HISS run on 2H-NbSe2, +4.5% isotropic strain within the (0001) plane finished: electronic density of states near the Fermi level (within about 0.2 eV) = 0.890 states/eV per atom
DFT (r2SCAN) run on YPdSn in P-62m finished: electronic density of states near the Fermi level (within about 0.2 eV) = 0.336 states/eV per atom, G_VRH = 46.94 GPa, VRH-averaged elastic modulus E = 122.2 GPa, C11 = 166.1 GPa, C12 = 61.57 GPa, C13 = 84.67 GPa
TM run on Ta4Zr2C3 in P31m finished: electronic density of states near the Fermi level (within about 0.2 eV) = 0.760 states/eV per atom
DFT (PBEsol) run on TiV4AlC2 in P-6m2 finished: electronic density of states near the Fermi level (within about 0.2 eV) = 0.920 states/eV per atom
vdW-DF3-opt2 run on Zr3Ti3Ge2Sb in P-62m finished: electronic density of states near the Fermi level (within about 0.2 eV) = 0.459 states/eV per atom
hybrid DFT (HSE06) run on YCr2GeSi in I4mm (remark: not the ground state) finished: electronic density of states near the Fermi level (within about 0.2 eV) = 0.312 states/eV per atom, spin polarization near EF = -0.89 %, largest single-site spin moment (m_max) = 3.413 μB
r2SCAN+D3(BJ) run on MoRu7 in Fmm2 finished: electronic density of states near the Fermi level (within about 0.2 eV) = 0.731 states/eV per atom
AM05 run on AgY4Ga3 in P4/mmm finished: electronic density of states near the Fermi level (within about 0.2 eV) = 0.583 states/eV per atom
DFT (PBEsol) run on Ni3Ge in P63/mmc, cell parameters taken from Ni3Sn finished: electronic density of states near the Fermi level (within about 0.2 eV) = 0.844 states/eV per atom
optB88-vdW run on YPd6Al in P4/mmm finished: electronic density of states near the Fermi level (within about 0.2 eV) = 0.685 states/eV per atom
hybrid DFT (HSE06) run on MgZrCuAg in F-43m finished: electronic density of states near the Fermi level (within about 0.2 eV) = 0.343 states/eV per atom, Fermi-surface average of vF = 5.856 10⁵ m/s
MN15-L run on Ti2FeIr2PdAl2 in P-4m2, +2% isotropic strain within the (001) plane finished: electronic density of states near the Fermi level (within about 0.2 eV) = 0.561 states/eV per atom, spin polarization near EF = -14.48 %, largest single-site spin moment (m_max) = 2.473 μB
hybrid DFT (HSE06) run on La2RuLi3 in R-3m, cell parameters taken from La2RuZn3 finished: electronic density of states near the Fermi level (within about 0.2 eV) = 0.633 states/eV per atom
hybrid DFT (HSE06) run on LaSc2Ga3 in P4/mmm, -0.8% biaxial strain in the (001) plane finished: electronic density of states near the Fermi level (within about 0.2 eV) = 0.360 states/eV per atom, E_strained − E_unstrained = 0.916 meV per atom, average of the two in-plane principal stresses (tension taken as positive) = -0.885 GPa
DFT (r2SCAN) run on L12 Fe3Ga, -2% isotropic strain within the (001) plane finished: electronic density of states near the Fermi level (within about 0.2 eV) = 0.404 states/eV per atom, Fermi-surface average of vF = 3.572 10⁵ m/s, spin polarization near EF = -42.01 %, largest single-site spin moment (m_max) = 2.601 μB, E_strained − E_unstrained = 4.425 meV per atom, average of the two in-plane principal stresses (tension taken as positive) = -3.137 GPa; vs expt.: unstrained Fe3Ga (Fm-3m): ordered moment 2.18 μB (for Fe, 298 K, site D)
DFT (r2SCAN) run on YGa in Cmcm finished: electronic density of states near the Fermi level (within about 0.2 eV) = 0.743 states/eV per atom, Fermi-surface average of vF = 3.116 10⁵ m/s